DFT results

compound  system  theory  Pb Bader charge [e]  atomic moment of lead by Hirshfeld analysis [Bohr magnetons]  total spin moment M_tot [Bohr magnetons]  shortest Pb-S distance [angstrom]  shortest Pb-Sn distance [angstrom]
single Pb atom on S-deficient freestanding monolayer 1T-SnS₂, with a closest pair of S atoms removed from the top and bottom surfaces  where the atom settles on the sheet  r²SCAN+rVV10  0.90  0.00  0.0  2.70  3.03